Calculated properties

When Fe₂Co₃Zn (Cmmm) is calculated with r2SCAN, the mean Bader basin volume (Fe) is 10.9 Å³, the mean Bader basin volume (Co) is 12.0 Å³ and the mean Bader basin volume (Zn) is 11.4 Å³.

We ran r2SCAN on TiFe2Pd6 (Fmmm) and found that its resistivity times mean free path along worst axis is 16.7 ×10⁻¹⁶ Ω m² and its spin polarisation of current is 12 %.

We ran r2SCAN on Sr₄IrSn₈ (Pmm2) and found that its resistivity times mean free path along worst axis is 160 ×10⁻¹⁶ Ω m².

When Ce₃CI₅ (P1̄) is calculated with r²SCAN+U, the field gradient Vzz (C) is -2.49 ×10²¹ V/m² and the field gradient's asymmetry (C) is 0.04.

When Ba₃Ta₂MoO₉ (P3̄m1) is calculated with HSE06, the computed gap of one spin is 2.27 eV.

When Rb₂TlNi₂F₇ (I4/mmm) is calculated with r²SCAN+U, the net magnetic moment is 0.0 μB/atom.

When Cs₂CuBr₅ (I4mm) is calculated with r²SCAN+rVV10, the nearest neighbours (Cu–Br) is 2.38 Å and the nearest neighbours (Cs–Br) is 3.66 Å.

We ran r²SCAN shifted to the HSE06 gap on LiCd₄F₁₀ (C2/m) and found that its refractive index at 589 nm (at 34° from c) is 1.57, its refractive index at 589 nm (along b) is 1.57 and its refractive index at 589 nm (at 29° from a) is 1.81.